Formula & Space group & Functional & Result & measured \\
\hline
cinnabar-type mercury selenide & P3$_1$21 & DFT-r2SCAN & incompressibility 15 GPa & HgSe (F-43m): bulk modulus 53.8 GPa \\
MgGeTeO$_6$ & P4$_2$nm & r2SCAN, from the elastic constants & v$_L$ (polycrystal) 7.86 km/s; shear-wave speed in the polycrystal 4.54 km/s; Debye temperature θ$_D$ calculated from elastic constants 679 K & - \\
BaGeTeO$_6$ & P312 & Meep, on r2SCAN with the gap of HSE06 & wire-grid polarizer extinction ratio at 193 nm 11.9 dB; wire-grid polarizer transmittance at 193 nm 51 % & - \\
strontium copper oxide (SrCu$_{10}$O$_6$) & Pnna & r2SCAN+U & incompressibility 74 GPa & - \\